r2SCAN predicts that a Ta atom occupying a Zn lattice site (TaZn) in LiNbO3-type zinc metatitanate (substitution level 1/8) has a net spin moment of the cell of 3 μB and a largest spin moment on one atom of 0.476 μB.
PBEsol predicts that neutral C on the B site (CB) in MgB₂C₂ (Pnnm, no. 58) (60-atom simulation cell) (remark: doubtful: the moment doesn't fit the electron count, so bands are partly filled on this k-mesh) has a net spin moment of the cell of 0.555 μB and a largest spin moment on one atom of 0.072 μB.
HSE06 predicts that a neutral N vacancy (VN) in SnIrSr₅N₂ (P4/mmm, no. 123) (36-atom simulation cell) (remark: not the ground state) has a net spin moment of the cell of 8.326 μB and a largest spin moment on one atom of 0.861 μB.
PBEsol gives a neutral K vacancy (4-fold site) in K3NiO2 (P41212) (24-atom cell) a net spin moment of the cell of 5 μB and a largest spin moment on one atom of 0.894 μB.